- Si(111), with one H on each top Si atom, then modified (added HCl: 1.7 per nm²), recoil ejection of SiH2 from the surface, kick along the outward normal to the group SiH2 as a whole, which has 2 Si-Si bonds to the surface and whose Si lies 0.93 Å below the highest atom, 1.15 nm² cell at 0 K, one trajectory after a recoil of 6.658 eV: r2SCAN molecular dynamics gain in potential energy (at 8.31 fs) 0.76 eV, gain in potential energy (at 17.41 fs) 2.17 eV, gain in potential energy (at 27.21 fs) 3.60 eV, gain in potential energy (at 41.74 fs) 4.80 eV, gain in potential energy (at 64.78 fs) 5.56 eV